compound; space group; case; theory; result
BaLaCuTe3 (barium lanthanum copper telluride); Pnma, orthorhombic; temperature: 300; r2SCAN; "phonon thermal conductivity κph in the direction where it is highest, from the Boltzmann equation with r2SCAN at room temperature 1.31 W m-1 K-1; directionally averaged lattice thermal conductivity κl at room temperature for a monoisotopic composition (Peierls–Boltzmann equation, r2SCAN) 1.04 W m-1 K-1; Γ_4ph/Γ_total of heat-carrying phonons at room temperature (r2SCAN, BTE) 7.4 %; κ-weighted median phonon MFP (r2SCAN, BTE, 300 K) 16.1 nm; BTE-calculated LTC along the a axis at room temperature using r2SCAN 0.94 W m-1 K-1; phonon thermal conductivity along b at room temperature from r²SCAN Boltzmann transport calculations 1.31 W m-1 K-1"
ZnIn3As3Te; R3m, rhombohedral; -; G0W0 with spin-orbit coupling; computed band gap 0.6 eV
SrTa2N4; P21; -; HSE06; formation energy from the elements -1.2 eV per atom
Li5Ag4Sb3 (lithium silver antimonide); I-4m2, tetragonal; -; r²SCAN, with independent particles; "extinction coefficient κ of the film at a wavelength of 365 nm 2.97; n (film, λ = 365 nm) 3.59"